According to DFT-r2SCAN, a carbon–carbon defect pair (C_Si–C_Si) in 4H-silicon carbide (4H polytype, charge +1, C1 symmetry, atom: the defect's C with the longer distance to its nearest C, with 4 C as neighbours) has a largest eigenvalue of the on-site force-constant matrix (all other atoms held fixed) of 26.8 eV/Å², an intermediate principal value of the onsite force-constant tensor Φii (all other atoms clamped) of 21.3 eV/Å² and an on-site force constant along the softest direction (all other atoms fixed) of 17.8 eV/Å².
At the r²SCAN+rVV10 level, the etch step (*Si)2(*SiH)SiH + H2O2(g) → (*Si)(*SiH)SiH(OH) + *Si(OH) (H2O2 breaking the Si-Si back bond; doped with As; As in place of a subsurface Si, two bonds from the site) on H-Si(100) surface (2×1, 1 H on each dimer atom) (1.18 nm² cell) (remark: not checked against measurements; a state is metallic, and so sensitive to the k-mesh; for very heavy doping, and the dopant's effect is uncertain by about 0.1 eV; other bonds change too) shows a reaction energy ΔEr (product relative to isolated reactants) of -4.21 eV.
At the r²SCAN ΔSCF level, a Zn atom (with a share of the trapped electrons; neighbours O at 1.98, 2.17 and 2.20 Å; nearest metal In at 2.58 Å; 1.57 Å from the defect) at an O vacancy with one H 3.0 Å away (charge -1; as H on metal; the missing O was bonded to 1 In, 1 Ga and 1 Zn; the metals nearest to the vacant site are Zn at 1.6 Å, In at 2.0 Å, Ga at 2.5 Å, Zn at 3.1 Å and Zn at 3.5 Å) in amorphous InGaZnO4 quenched at 270 K/ps (remark: not checked against measurements; a learned potential made the glass; it may ionize in a larger cell; metals trap two of the electrons, and in HSE06 such forms are almost never as stable as charge +1; includes a lasting rearrangement of the glass; without the cell's charged background, about 0.2 eV higher per unit of positive charge) shows a zinc 2p core-level binding energy minus its mean value in the film without defects of -0.02 eV.
At the r²SCAN molecular dynamics level, the Sb recoil in aluminum antimonide (space group F-43m) (bonded to 4 Al, 144-atom cell at 0 K, kicked about 3° off [111], 68° from pointing at a bonded neighbour, on a line that passes 2.3 Å from the Al atom 4.6 Å ahead, one trajectory after a recoil of 13.1 eV) shows a recoil atom displacement after 7.68 fs of 0.35 Å, a recoil atom displacement after 10.18 fs of 0.46 Å, a recoil atom displacement after 15.28 fs of 0.68 Å, a recoil atom displacement after 23.14 fs of 1.02 Å, a recoil atom displacement after 34.1 fs of 1.47 Å and a recoil atom displacement after 52.11 fs of 2.13 Å.